Calculated properties

c-[CCCH<sub>2</sub>CH<sub>2</sub>CCCH<sub>2</sub>CH]* + O* → c-[CCCH<sub>2</sub>CH<sub>2</sub>CCCHCH]* + OH* on Ru(0001) / RPBE//rev-vdW-DF2 (remark: not checked against measurements) / reaction energy (each species adsorbed separately) 0.43 eV
amorphous Si<sub>3</sub>N<sub>4</sub> surface with 4.3 NH<sub>2</sub> nm⁻² and 4.3 NH nm⁻², reaction [C5HF6O2]* + HfCp(NMe2)3 → NMe2* + [C5HF6O2]Hf(C5H5)(NMe2)2 (HfCp(NMe2)3 = (cyclopentadienyl)tris(dimethylamido)hafnium) at a full inhibitor layer of hexafluoroacetylacetone (enol) (bound by Hhfac + NH2* → C5HO2F6* + NH3; 1.7 per nm²), 1.16 nm² surface unit cell / optB88-vdW//r2SCAN+rVV10 (remark: not checked against measurements; its edge-sharing tetrahedra may be unusually reactive; one patch of a glass that a learned potential made; the slab has a lower form) / reaction energy (from the separated reactants to the adsorbed products) -1.05 eV / reaction energy (from the separated reactants to the separated products) -0.58 eV
amorphous HfO<sub>2</sub> film surface with an areal OH density of 6.7/nm², reaction O-H* + Ru(EtCp)2 → O-Ru(EtCp)* + EtCpH (Ru(EtCp)2 = bis(ethylcyclopentadienyl)ruthenium) at a full inhibitor layer of ethanol (bound by EtOH + OH* → C2H5O* + H2O; 5.9 per nm²), less one molecule per cell,, 1.19 nm² surface unit cell / rev-vdW-DF2//r2SCAN+rVV10 (remark: not checked against measurements; one patch of a glass that a learned potential made) / reaction energy (from the separated reactants to the adsorbed products) 1.87 eV / reaction energy (from the separated reactants to the separated products) 2.59 eV
cyclo[C(CHC)CCCHCH](ads) → CCHCHC(C)CHC(ads) on Ir(111) / r2SCAN+rVV10//rev-vdW-DF2 (remark: not checked against measurements) / reaction energy (each species adsorbed separately) -1.16 eV
the reaction SiH3Cl* → SiH3* + Cl* on Mo(110) / RPBE//rev-vdW-DF2 (remark: not checked against measurements) / reaction energy (each species adsorbed separately) -0.74 eV
HCOOH(ads) → HCOO(ads) + H(ads) on Rh(111) at a CO precoverage of 9.9 nm⁻², 1.01 nm² surface supercell / optB88-vdW//rev-vdW-DF2 (remark: not checked against measurements) / reaction energy (each species adsorbed separately) 0.29 eV
clean p(2×2)-reconstructed Si(100) surface with buckled dimers, etch step (*Si)2(*SiF)SiF → the surface without it + SiF2(g) (SiF2 leaving, with its neighbour's F; once the site has reacted with 1 F2), surface unit cell of 1.18 nm² / HSE06-D3(BJ)//r2SCAN+rVV10 (remark: not checked against measurements; for the first to leave a perfect terrace; it's only for a move to another site; its electronic state is in doubt; other bonds change too) / reaction energy (to the adsorbed products, before desorption) 3.14 eV
amorphous SiO<sub>2</sub> film surface with an areal OH density of 4.1/nm², reaction Mo(CO)6 → Mo(CO)5* + CO at a full inhibitor layer of HCOOH (bound by HCOOH + OH* → CHO2* + H2O; 4.1 per nm²), 1.45 nm² surface unit cell / HSE06-D3(BJ)//r2SCAN+rVV10 (remark: not checked against measurements; one patch of a glass that a learned potential made; the separated products may be too high; the slab has a lower form) / reaction energy (from the separated reactants to the separated products) 0.86 eV
surface reaction BBB_ads → B2_ads + B_ads on NiSi(111), Ni/Si termination / optB88-vdW//rev-vdW-DF2 (remark: not checked against measurements; the surface itself rearranges) / reaction energy (each species adsorbed separately) -0.23 eV
reaction Ti(CH3CH(CH3)O)2(NH2)* → Ti(CH3CH(CH3)O)2* + NH2* on N/Ti-terminated TiN(100) / RPBE//rev-vdW-DF2 (remark: this method puts whole depositions too far uphill) / reaction energy (each species adsorbed separately) 0.96 eV
surface reaction CH<sub>2</sub>NH<sub>2</sub>_ads → CH<sub>2</sub>NH_ads + H_ads on RhAl(110), Al/Rh termination / optB88-vdW//rev-vdW-DF2 (remark: not checked against measurements) / reaction energy (each species adsorbed separately) -0.04 eV
hydroxylated monoclinic ZrO<sub>2</sub>(-111) with 4.5 bridging OH nm⁻², reaction [C2H3O2]* + Zr(NMe2)4 → NMe2* + [C2H3O2]Zr(NMe2)3* (Zr(NMe2)4 = tetrakis(dimethylamido)zirconium) at a full inhibitor layer of acetic acid (bound by AcOH + OH* → C2H3O2* + H2O; 4.5 per nm²), less one molecule per cell,, 1.33 nm² surface unit cell / ωB97M-V//r2SCAN+rVV10 (remark: not checked against measurements; in the adsorbed product the ligand only bridges to the surface) / reaction energy (from the separated reactants to the adsorbed products) -0.93 eV
B–N bond scission of BN* to B* + N* over the Al/Ir termination of IrAl(110) / r2SCAN+rVV10//rev-vdW-DF2 (remark: not checked against measurements) / reaction energy (each species adsorbed separately) 0.63 eV
reaction CuCl* + BH2* → Cu* + BH2Cl* on Cu(111) / optB88-vdW//rev-vdW-DF2 (remark: this method puts whole depositions too far uphill) / reaction energy (each species adsorbed separately) -0.02 eV
Br loss from Ta(NH)Br* to give Ta(NH)* and Br* on the N-terminated (10-11) facet of epsilon-TaN / optB88-vdW//rev-vdW-DF2 (remark: this method puts whole depositions too far uphill) / reaction energy (each species adsorbed separately) 0.15 eV
CNH<sub>2</sub>(ads) → NH<sub>2</sub>(ads) + C(ads) on mixed-terminated (Al/Sc) Al<sub>3</sub>Sc(111) / r2SCAN+rVV10//rev-vdW-DF2 (remark: not checked against measurements; an adsorbed atom has sunk below the surface) / reaction energy (each species adsorbed separately) -1.38 eV